two-step thermal ALD of Cu on Cu(111), with a [CuCl]3 dose followed by a H2O dose, doses: 10 Pa for 2 s then 100 Pa for 10 s, with 5 s purges; a mean-field microkinetic model on rev-vdW-DF2 (worse than guessing on published processes) (remark: this model missed its lab check; growth may be false or begin too cold, as the functionals may put it too far downhill; saturation is unsure, as dense layers rebuild the surface; no growth of Cu, with solid Cu2O favoured); net Cu atom uptake per ALD cycle at 300 °C 0.039 atoms/nm²